{"compound": "thermal ALD of TiSi2 on Si-terminated C49-TiSi2(021) (axes a < c < b) from Ti(CH3)2Cp2, then SiH3CH3", "system": "doses: 10 Pa for 2 s then 100 Pa for 10 s, with 5 s purges", "method": "a mean-field microkinetic model on RPBE//rev-vdW-DF2 (worse than guessing on published processes)", "remark": "this model missed its lab check; the model has no sink for the precursor's carbon, so any that stays limits growth; no growth of TiSi2; that may be false, as this functional puts deposition too far uphill", "net Si growth per cycle (100 °C) [atoms/nm²]": 0.00, "net Ti growth per cycle (100 °C) [atoms/nm²]": 0.00, "net Si growth per cycle (200 °C) [atoms/nm²]": 0.00, "net Ti growth per cycle (200 °C) [atoms/nm²]": 0.00, "net Si growth per cycle (300 °C) [atoms/nm²]": 0.0052, "net Ti growth per cycle (300 °C) [atoms/nm²]": 0.00}